Calculated properties

When an F atom (in C5H2F6O2; bonded to C; F-C 1.33 Å; one of 3 alike) of reacted hexafluoroacetylacetone (enol) (inserted into a surface Si-Si bond) on Si(100)-(2×1):F with F–Si–Si–F dimers (coverage 0.85 per nm²) is calculated with HSE06 ΔSCF on r²SCAN+rVV10 geometries (remark: its lab check passed, but had no case like this; other products may be lower), the core-level F 1s binding energy (from the vacuum level of the adsorbate-free surface, calibrated to one measured line) is 693.76 eV.
When an added F atom (bonded to 2 Al at 1.78 to 2.00 Å with an angle of 110°; 1.4 Å into the amorphous Al2O3 from the interface) at a regular As-As bond with added F (charge -1; 0.2 Å into the In0.5Ga0.5As from the interface) in a stack of Al₂O₃ on arsenic-terminated (001) In₀.₅Ga₀.₅As is calculated with HSE06 ΔSCF (remark: atoms' shifts narrowly missed their lab check; one small model of the interface; the alloy is an ordered stand-in; the passivant doesn't stay bonded at the defect), the core-level F 1s binding energy (from the valence band maximum of In0.5Ga0.5As, calibrated to one measured line) is 685.44 eV.
When an added F atom (bonded to 1 Zn at 2.12 Å and 1 Hf at 2.12 Å with an angle of 124°; at the interface) at an O vacancy with added 2 F (charge 0; 0.3 Å into the amorphous HfO2 from the interface) in a stack of amorphous HfO2 on amorphous InGa3Zn2O8 is calculated with PBEsol ΔSCF on HSE06 geometries (remark: atoms' shifts narrowly missed their lab check; one small model of the interface), the core-level F 1s binding energy (from the valence band maximum of amorphous InGa3Zn2O8, calibrated to one measured line) is 683.17 eV.
When an F atom (in a molecule with no bond to the surface; bonded to Cl; accepting an H bond from O; one of 2 alike) of intact adsorbed ClF3 on amorphous InGaZnO₄ surface with OH at an areal density of 6.9 nm⁻² (coverage 0.86 per nm²) is calculated with PBEsol ΔSCF on r²SCAN+rVV10 geometries (remark: its lab check passed, but had no case like this; one small patch, and a learned potential made the glass; the surface is metastable, as it has a lower form; at best metastable, as a reacted form is lower; less sure, as electrons probably drifted into a level that the hole pulls down; a charge-transfer final state, so the main line may lie higher), the core-level F 1s binding energy (from the vacuum level of the adsorbate-free surface, calibrated to one measured line) is 690.40 eV.
We ran PBEsol ΔSCF on r²SCAN+rVV10 geometries on an F atom (bonded to B) of intact adsorbed BF3 on clean (001)-oriented monoclinic HfO₂ surface (coverage 0.95 per nm²) (remark: its lab check passed, but had no case like this; the surface is metastable, as it has a lower form; partly dissociated, with a bond stretched by over 18%; at best metastable, as a reacted form is lower; a bond of the surface opens) and found that its core-level F 1s binding energy (from the vacuum level of the adsorbate-free surface, calibrated to one measured line) is 692.04 eV.
When an F atom (bonded to Al of the surface; one of 2 alike) of reacted NF3 (split into N (on Al) and 3 × F (on Al)) on bare Al(111) (coverage 0.91 per nm²) is calculated with PBEsol ΔSCF on r²SCAN+rVV10 geometries (remark: its lab check passed, but had no case like this; other products may be lower), the core-level F 1s binding energy (from the Fermi level, calibrated to one measured line) is 684.36 eV.
When an F atom (bonded to Si, and to Al of the surface) of intact adsorbed SiF2 on bare α-Al₂O₃ (0001) substrate (coverage 0.73 per nm²) is calculated with HSE06 ΔSCF on r²SCAN+rVV10 geometries (remark: its lab check passed, but had no case like this; partly dissociated, with a bond stretched by over 18%; at best metastable, as a reacted form is lower), the core-level F 1s binding energy (from the vacuum level of the adsorbate-free surface, calibrated to one measured line) is 691.66 eV.
We ran PBEsol ΔSCF on r²SCAN+rVV10 geometries on an F atom (in F5W; bonded to W, and to Ir of the surface; one of 2 alike) of the adsorbed product of the step WF6 → WF5* + F* on bare Ir(111) (coverage 0.98 per nm²) (remark: its lab check passed, but had no case like this; the product may have lower forms) and found that its core-level F 1s binding energy (from the Fermi level, calibrated to one measured line) is 683.99 eV.
When an F atom (bonded to C; one of 6 alike) of intact adsorbed hexafluoroacetylacetone (enol) on bare Cu(100) (coverage 0.99 per nm²) is calculated with RPBE ΔSCF on r²SCAN+rVV10 geometries (remark: its lab check passed, but had no case like this), the core-level F 1s binding energy (from the Fermi level, calibrated to one measured line) is 687.19 eV.
When an F atom (in F4W; bonded to W, and to Zr of the surface; F-W 1.99 Å, F-surface Zr 2.26 Å) of the adsorbed product of the step WF5* → WF4* + F* (earlier: WF6 dissociates at its bond to F) on clean (1̄11)-oriented monoclinic ZrO₂ surface (coverage 0.75 per nm²) is calculated with r²SCAN ΔSCF on r²SCAN+rVV10 geometries (remark: its lab check passed, but had no case like this; the product may have lower forms), the core-level F 1s binding energy (from the vacuum level of the adsorbate-free surface, calibrated to one measured line) is 690.74 eV.
When an F atom (bonded to Mo, and to In of the surface; one of 2 alike) of intact adsorbed MoF6 on C-type (bixbyite) In₂O₃(111) without adsorbates (coverage 0.56 per nm²) is calculated with r²SCAN ΔSCF on r²SCAN+rVV10 geometries (remark: its lab check passed, but had no case like this; partly dissociated, with a bond stretched by over 18%; at best metastable, as a reacted form is lower; a bond of the surface opens), the core-level F 1s binding energy (from the vacuum level of the adsorbate-free surface, calibrated to one measured line) is 689.08 eV.
We ran PBEsol ΔSCF on r²SCAN+rVV10 geometries on an F atom (bonded to Si of the surface; one of 3 alike) of reacted ClF3 (split into Cl (on N) and 3 × F (on Si)) on clean β-Si₃N₄(0001) surface (coverage 0.67 per nm²) (remark: its lab check passed, but had no case like this; the surface is metastable, as it has a lower form; other products may be lower) and found that its core-level F 1s binding energy (from the vacuum level of the adsorbate-free surface, calibrated to one measured line) is 691.16 eV.
We ran HSE06 ΔSCF on r²SCAN+rVV10 geometries on an F atom (bonded to Ga of the surface; F-surface Ga 1.77 Å) of reacted NF3 (split into FN (on As and Ga) and 2 × F (on Ga)) on bare GaAs(110) (coverage 0.74 per nm²) (remark: its lab check passed, but had no case like this; other products may be lower) and found that its core-level F 1s binding energy (from the vacuum level of the adsorbate-free surface, calibrated to one measured line) is 687.92 eV.
When a surface F atom (bonded to Al, and to In of the adsorbate; 0.1 Å below the adsorbate-free surface's top heavy atom) beside intact adsorbed InMe3 on AlN(0001), with three F for every four top Al atoms (coverage 1.00 per nm²) is calculated with r²SCAN ΔSCF on r²SCAN+rVV10 geometries (remark: its lab check passed, but had no case like this; the slab has an unscreened polarization field; partly dissociated, with a bond stretched by over 18%; the slab's own field lowers the top's lines by roughly 0.55 eV against the substrate's; at best metastable, as a reacted form is lower; a bond of the surface opens), the core-level F 1s binding energy (from the vacuum level of the adsorbate-free surface, calibrated to one measured line) is 692.22 eV.
We ran PBEsol ΔSCF on HSE06 geometries on an added F atom (bonded to 1 Si at 1.64 Å; 1.7 Å into the amorphous SiO2 from the interface at the Si face (0001) of 4H-SiC) at a regular C-C bond with added F (charge -1; 0.2 Å into the 4H-SiC from the interface at the Si face (0001) of 4H-SiC) in a stack of SiO2 on the polar faces of 4H-SiC (model 4) (remark: atoms' shifts narrowly missed their lab check; one small model of the interface; the passivant doesn't stay bonded at the defect) and found that its core-level F 1s binding energy (from the valence band maximum of 4H-SiC, calibrated to one measured line) is 683.44 eV.
We ran HSE06 ΔSCF on r²SCAN+rVV10 geometries on an F atom (in F3S; bonded to S; F-S 1.75 Å; one of 2 alike) of reacted SF4 (split into F3S (on Ge) and F (on Si)) on (2×1)-reconstructed Si₀.₅Ge₀.₅(100) with each dimer atom capped by a single H (coverage 0.82 per nm²) (remark: its lab check passed, but had no case like this; one random arrangement of the alloy; other products may be lower) and found that its core-level F 1s binding energy (from the vacuum level of the adsorbate-free surface, calibrated to one measured line) is 688.64 eV.